First-principles data

Formula; Space group; Method; Result
Mg₂TiRh₄Ga; P4/mmm; r2SCAN meta-GGA; "unscreened free-carrier plasma energy ħω_p 4.11 eV; smallest principal Drude plasma energy ħω_p 3.95 eV; lowest plasmon energy 16.85 eV; solar-weighted absorptance of an optically thick sample 45 %; daylight transmittance of a 10 nm film 22 %; hyperbolic bandwidth 0.00 eV"
TiNbGaN; P6̄m2; r2SCAN meta-GGA; "unscreened free-carrier plasma energy ħω_p 4.26 eV; smallest principal Drude plasma energy ħω_p 2.62 eV; lowest plasmon energy 16.31 eV; solar-weighted absorptance of an optically thick sample 44 %; daylight transmittance of a 10 nm film 18 %; hyperbolic bandwidth 0.00 eV"
Mg2CuIn; P63/mmc; r2SCAN meta-GGA; "unscreened free-carrier plasma energy ħω_p 5.55 eV; smallest principal Drude plasma energy ħω_p 4.31 eV; lowest plasmon energy 12.18 eV; plasmonic figure of merit −ε′/ε″ at 633 nm 0.19; solar-weighted absorptance of an optically thick sample 31 %; daylight transmittance of a 10 nm film 9 %"
Y₃Cu₈Zn; R3m; r2SCAN meta-GGA; "unscreened free-carrier plasma energy ħω_p 3.33 eV; smallest principal Drude plasma energy ħω_p 3.23 eV; lowest plasmon energy 12.56 eV; plasmonic figure of merit −ε′/ε″ at 633 nm 0.29; solar-weighted absorptance of an optically thick sample 36 %; daylight transmittance of a 10 nm film 29 %"
SrZnGa; C2/m; r2SCAN meta-GGA; "unscreened free-carrier plasma energy ħω_p 3.82 eV; smallest principal Drude plasma energy ħω_p 2.90 eV; lowest plasmon energy 11.58 eV; solar-weighted absorptance of an optically thick sample 44 %; daylight transmittance of a 10 nm film 21 %; hyperbolic bandwidth 0.00 eV"
TiW; P2₁/m; r2SCAN meta-GGA; "unscreened free-carrier plasma energy ħω_p 4.20 eV; smallest principal Drude plasma energy ħω_p 3.67 eV; lowest plasmon energy 15.11 eV; plasmonic figure of merit −ε′/ε″ at 633 nm 0.01; solar-weighted absorptance of an optically thick sample 37 %; daylight transmittance of a 10 nm film 24 %"
SrYMg₂Au₄; R3̄m; r2SCAN meta-GGA; "unscreened free-carrier plasma energy ħω_p 5.10 eV; smallest principal Drude plasma energy ħω_p 3.44 eV; lowest plasmon energy 9.19 eV; plasmonic figure of merit −ε′/ε″ at 633 nm 0.74; solar-weighted absorptance of an optically thick sample 31 %; daylight transmittance of a 10 nm film 39 %"
Rh4SnSb3; Pm; r2SCAN meta-GGA; "unscreened free-carrier plasma energy ħω_p 3.22 eV; smallest principal Drude plasma energy ħω_p 2.67 eV; lowest plasmon energy 18.32 eV; solar-weighted absorptance of an optically thick sample 50 %; daylight transmittance of a 10 nm film 24 %; hyperbolic bandwidth 0.00 eV"
La2Ni4InGa; P-3m1; r2SCAN meta-GGA; "unscreened free-carrier plasma energy ħω_p 4.40 eV; smallest principal Drude plasma energy ħω_p 3.32 eV; lowest plasmon energy 12.42 eV; plasmonic figure of merit −ε′/ε″ at 633 nm 0.19; solar-weighted absorptance of an optically thick sample 41 %; daylight transmittance of a 10 nm film 29 %"
LaIr₄Se₈; R3̄m; r2SCAN meta-GGA; "unscreened free-carrier plasma energy ħω_p 1.62 eV; smallest principal Drude plasma energy ħω_p 1.30 eV; lowest plasmon energy 0.87 eV; above-plasmon transparency window width 0.00 eV; solar-weighted absorptance of an optically thick sample 66 %; daylight transmittance of a 10 nm film 35 %"
Ti₄InC₂S; P6̄m2; r2SCAN meta-GGA; "unscreened free-carrier plasma energy ħω_p 2.88 eV; smallest principal Drude plasma energy ħω_p 2.02 eV; lowest plasmon energy 16.71 eV; solar-weighted absorptance of an optically thick sample 48 %; daylight transmittance of a 10 nm film 26 %; hyperbolic bandwidth 0.00 eV"
Zr₂BiS; R3m; r2SCAN meta-GGA; "unscreened free-carrier plasma energy ħω_p 4.20 eV; smallest principal Drude plasma energy ħω_p 3.94 eV; lowest plasmon energy 18.21 eV; solar-weighted absorptance of an optically thick sample 43 %; daylight transmittance of a 10 nm film 21 %; hyperbolic bandwidth 0.00 eV"